{"formula": "orthorhombic In2GaPSb2", "sg": "Imm2", "case": "sheared by +3.6% between the [100] and [001] axes", "xc": "PET-OMat-S (machine-learned potential)", "remark": "without LO-TO splitting", "highest zone-center phonon [cm⁻¹]": 287}
{"formula": "B2 PtAl", "sg": "Pm-3m", "xc": "DFT-PBE", "volume [Å³ per atom]": 14.7}